ωB97X-D3(BJ) gives gaseous COF2 (name: carbonyl fluoride) a ZPE of 0.388 eV. ωB97X-D3(BJ) predicts that gaseous Bi(OtBu) (name: (tert-butoxo)bismuth) has a ZPE of 3.415 eV. ωB97X-D3(BJ) predicts that gaseous ReO2H⁻ (doublet, anion of: hydridodioxorhenium) has a ZPE of 0.319 eV. ωB97X-D3(BJ) predicts that gaseous ReO3⁺ (singlet, cation of: rhenium trioxide) has a ZPE of 0.271 eV. ωB97X-D3(BJ) predicts that gaseous ReCl4⁻ (quintet, anion of: rhenium tetrachloride) has a ZPE of 0.120 eV, a lowest harmonic vibrational frequency of 16 cm⁻¹ and a harmonic wavenumber of the highest-frequency mode of 356 cm⁻¹. ωB97X-D3(BJ) predicts that gaseous SiCpH⁻ (doublet, rearranged, anion of: (cyclopentadienyl)hydridosilicon) has a ZPE of 2.421 eV. ωB97X-D3(BJ) gives gaseous NI⁺ (doublet, cation of: nitrogen monoiodide) a ZPE of 0.044 eV and a harmonic vibrational wavenumber of 714 cm⁻¹. ωB97X-D3(BJ) predicts that gaseous TiCl(OMe)3 (name: chlorotrimethoxotitanium) has a ZPE of 3.472 eV. ωB97X-D3(BJ) gives gaseous GeCl2(OH2) (name: aquadichlorogermanium) a ZPE of 0.744 eV, a lowest harmonic vibrational frequency of 133 cm⁻¹ and a harmonic wavenumber of the highest-frequency mode of 3841 cm⁻¹. ωB97X-D3(BJ) predicts that gaseous Ga(SH)3 (name: tris(sulfanyl)gallium) has a ZPE of 0.790 eV, a lowest harmonic vibrational frequency of 109 cm⁻¹ and a harmonic wavenumber of the highest-frequency mode of 2753 cm⁻¹. ωB97X-D3(BJ) gives gaseous MoH2Cl⁺ (quintet, rearranged, cation of: chlorodihydridomolybdenum) a ZPE of 0.411 eV. ωB97X-D3(BJ) gives gaseous RuO2Br2⁻ (doublet, anion of: dibromodioxoruthenium) a ZPE of 0.186 eV, a lowest harmonic vibrational frequency of 25 cm⁻¹ and a harmonic wavenumber of the highest-frequency mode of 988 cm⁻¹.